## non-crystalline In-Zn oxide of metal composition In:Zn = 1:3, O atom (bonded to 4 Zn; 3.98 Å from the defect) at an O vacancy holding one H (charge +1; as H on metal; the missing O was bonded to 3 In and 1 Zn; nearest metals In at 2.0 Å, In at 2.3 Å, Zn at 2.6 Å, In at 2.7 Å and In at 3.6 Å)
HSE06 on r2SCAN geometries results
remark: such values missed their lab check; a learned potential made the glass
¹⁷O QCC (C_Q): 2.39 MHz

## non-crystalline In-Ga oxide of metal composition In:Ga = 3:1, O atom (bonded to 4 In at 2.14 to 2.25 Å), non-defective cell, melt-quench realization 6
HSE06 on r2SCAN geometries results
remark: such values missed their lab check; a learned potential made the glass
¹⁷O QCC (C_Q): -2.07 MHz

## amorphous In-Ga-Zn oxide (In:Ga:Zn = 1:1:2), O atom (bonded to 1 Ga and 2 Zn; 3.52 Å from the defect) at an O vacancy (charge 0; the missing O was bonded to 1 In, 1 Ga and 2 Zn; nearest metals Ga at 1.6 Å, In at 1.6 Å, Zn at 2.7 Å, Zn at 2.9 Å and Ga at 3.1 Å)
HSE06 on r2SCAN geometries results
remark: such values missed their lab check; a learned potential made the glass
¹⁷O QCC (C_Q): 4.48 MHz

## non-crystalline In-Ga oxide of metal composition In:Ga = 1:5, O atom (bonded to 3 Ga; 3.02 Å from the defect) at an O vacancy (charge 0; the missing O was bonded to 3 Ga; nearest metals Ga at 1.5 Å, Ga at 1.6 Å, Ga at 2.1 Å, Ga at 3.3 Å and Ga at 3.4 Å)
LAK on r2SCAN geometries results
remark: such values missed their lab check; a learned potential made the glass
¹⁷O QCC (C_Q): 6.34 MHz